With strained cells' levels (r²SCAN, without spin-orbit coupling), we obtain for Y4In4O11 (space group No. 1) an electron deformation potential of 4.3 eV. Calculations on chalcopyrite silver aluminum ditelluride with strained cells' levels (r²SCAN, without spin-orbit coupling) yield an electron deformation potential of 6.6 eV. Calculations on Sb2S3 (diantimony trisulfide) (space group No. 62) with strained cells' levels (r²SCAN, without spin-orbit coupling) yield an electron deformation potential of 2.5 eV. With strained cells' levels (r²SCAN, without spin-orbit coupling), we obtain for K2UO4 (space group I4/mmm) an electron deformation potential of 1.0 eV. With strained cells' levels (r²SCAN, without spin-orbit coupling), we obtain for GeSi7O16 (space group Immm) an electron deformation potential of 14.8 eV. Calculations on K2SnSe3 (space group No. 2) with strained cells' levels (r²SCAN, without spin-orbit coupling) yield an electron deformation potential of 0.9 eV. Calculations on Cd2SeS (space group No. 122) (temperature: 300, bands: hse06, carriers: electrons, doping: 19) with strained cells' levels (r²SCAN, without spin-orbit coupling) yield an electron deformation potential of 4.1 eV. With strained cells' levels (r²SCAN, without spin-orbit coupling), we obtain for AgCd2AlSe2S2 (space group No. 8) an electron deformation potential of 4.0 eV. With strained cells' levels (r²SCAN, without spin-orbit coupling), we obtain for rock-salt MgSe (space group Fm-3m) an electron deformation potential of 2.6 eV. Calculations on Cu2BeGeS4 (space group No. 121) with strained cells' levels (r²SCAN, without spin-orbit coupling) yield an electron deformation potential of 4.5 eV. Calculations on ZnInAsSe (space group No. 31) (temperature: 900, bands: hse06, carriers: electrons, doping: 19) with strained cells' levels (r²SCAN, without spin-orbit coupling) yield an electron deformation potential of 5.9 eV. Calculations on ZnGa2S4 (zinc gallium sulfide) (space group No. 111) with strained cells' levels (r²SCAN, without spin-orbit coupling) yield an electron deformation potential of 5.5 eV. With strained cells' levels (r²SCAN, without spin-orbit coupling), we obtain for α-ScO(OH) (space group Pnma) an electron deformation potential of 1.4 eV. Calculations on Tl2HfTe3 (space group No. 11) with strained cells' levels (r²SCAN, without spin-orbit coupling) yield an electron deformation potential of 1.1 eV. Calculations on Na2AgP (space group No. 63) with strained cells' levels (r²SCAN, without spin-orbit coupling) yield an electron deformation potential of 2.0 eV. Calculations on Bi2Te2S (space group No. 166) with strained cells' levels (r²SCAN, without spin-orbit coupling) yield an electron deformation potential of 5.1 eV. With strained cells' levels (r²SCAN, without spin-orbit coupling), we obtain for SrPdTeO6 (space group No. 149) an electron deformation potential of 3.4 eV. With strained cells' levels (r²SCAN, without spin-orbit coupling), we obtain for ZrSnSe4 (space group P-3m1) (temperature: 600, bands: hse06, carriers: electrons, doping: 19) an electron deformation potential of 1.3 eV. With strained cells' levels (r²SCAN, without spin-orbit coupling), we obtain for Mg2SnSiAs4 (space group I-4) an electron deformation potential of 4.4 eV. With strained cells' levels (r²SCAN, without spin-orbit coupling), we obtain for Bi2Se2S (space group No. 166) an electron deformation potential of 4.7 eV. Calculations on MgCdSn2As4 (space group No. 82) with strained cells' levels (r²SCAN, without spin-orbit coupling) yield an electron deformation potential of 5.0 eV. With strained cells' levels (r²SCAN, without spin-orbit coupling), we obtain for CaBi2Se4 (space group No. 166) (temperature: 900, bands: hse06, carriers: electrons, doping: 19) an electron deformation potential of 3.6 eV. With strained cells' levels (r²SCAN, without spin-orbit coupling), we obtain for Ga4SnSb2Se (space group No. 121) an electron deformation potential of 6.5 eV. With strained cells' levels (r²SCAN, without spin-orbit coupling), we obtain for Cu2ZnSiTe2Se2 (space group No. 5) (temperature: 600, bands: hse06, carriers: electrons, doping: 19) an electron deformation potential of 4.1 eV.